First-principles data

| formula | symmetry | functional | electronic density of states near the Fermi level (within about 0.2 eV) [states/eV per atom] | spin polarization P close to the Fermi level [%] | maximum site-projected spin moment [Bohr magnetons] |
|---|---|---|---|---|---|
| intermetallic Co4Ni | #71 | DFT (r2SCAN) | 0.865 | -69.97 | 1.893 |